Simulation summary

Formula, Symmetry, Case, Method, Isotropic ¹³C hyperfine coupling a [MHz], Axial ¹³C hyperfine coupling b (A∥ = a + 2b) [MHz], Net spin on the atom (in its Voronoi cell) [electrons]
4H-silicon carbide, No. 186, "N–O defect pair (N(i)–O(i)), 4H polytype, charge +2, spin 1/2, about Cs symmetry, nucleus: C with 1 N at 1.39 Å and 3 Si at 1.85 to 1.97 Å, 1.39 Å from the atom with the most spin", PBEsol on HSE06 geometries, -4.70, 10.1, 0.102